Simulation summary

wurtzite AlN [P63mc], Li on Al's site, net spin 2 μB at charge 0 and 1 μB at charge -1
functional: HSE06
configuration-coordinate difference ΔQ between the q = 0 and q = -1 equilibrium geometries: 1.22 amu^½ Å
maximum atomic displacement between charge states 0 and -1: 0.14 Å

amorphous In-Ga oxide (In:Ga = 2:1), Ga atom (bonded to 6 O; 3.11 Å from the defect) at interstitial H (charge -1; as H on metal; nearest metals Ga at 1.8 Å, In at 1.9 Å, Ga at 2.5 Å, Ga at 2.9 Å and Ga at 3.1 Å)
functional: r2SCAN
remark: not checked against measurements; a learned potential made the glass; usually not the lowest form at this charge; without the cell's charged background, about 0.2 eV higher per unit of positive charge; with the core hole its sign may differ
initial-state Ga 1s core-level shift (CLS) from the mean Ga binding energy in the defect-free film: -0.11 eV
initial-state Ga 1s core-level binding energy shift relative to the same atom in the defect-free structure: -0.22 eV

rutile stannic oxide, Cr(Sn), charge -1, spin 3/2, about D2h symmetry, nucleus: Cr with 6 O at 2.02 to 2.03 Å, part of the defect and with the most spin
functional: HSE06
remark: not checked against measurements
eQV_zz/h at the ⁵³Cr nucleus: -3.46 MHz
quadrupole asymmetry parameter: 0.44

reaction Ti(CH3)Cl3* → Ti(CH2)Cl3* + H* on Al-terminated Al3Ti(110) precovered with 17.1 H per nm², A = 1.4 nm²
functional: harmonic transition-state theory on rev-vdW-DF2
remark: this method missed its lab check on clean surfaces' barriers; the search may have missed a lower arrangement of the layer; a lower path may have been missed; any barrier to entering the layer is left out; may be too fast, as any rise to the separated fragments isn't counted
log10 γ (reaction probability per gas-phase collision with the surface, no blocking by the layer, 300 °C): -5.5